Calculated properties

formula  method  remark  minimum bond length from adsorbed-species hydrogen to surface titanium [Å]  r_max(C–C), adsorbate-internal bonds [Å]  carbon–hydrogen bond length in the adsorbate [Å]
cyclo[CH₂CH₂CH₂CH₂CH₂]* on Si/Ti-terminated Ti₅Si₃(0001)  rev-vdW-DF2  the program warned about an electronic state  2.11  1.55  1.16